Computed values

[r2SCAN] LaFe2Ga2B [P4/mmm]: formation enthalpy = -0.34 eV/atom
[r2SCAN] TlCuZrSe2S [Cmcm]: formation enthalpy = -1.09 eV/atom
[r2SCAN] tetragonal CaPd₄Pt₂ [I4/mmm]: formation enthalpy = -0.39 eV/atom
[r2SCAN] Rh2Ir9Pt [P4/mmm]: formation enthalpy = 0.02 eV/atom
[r2SCAN+rVV10] hexagonal RbKS₂ [P-62m]: formation enthalpy = -1.11 eV/atom
[r2SCAN] HfNb5Mo6 [Immm]: formation enthalpy = -0.10 eV/atom
[r2SCAN] Mn4Ga2CN [P-3m1]: formation enthalpy = -0.28 eV/atom
[r2SCAN] RbZnPuF6 [Imma]: formation enthalpy = -3.35 eV/atom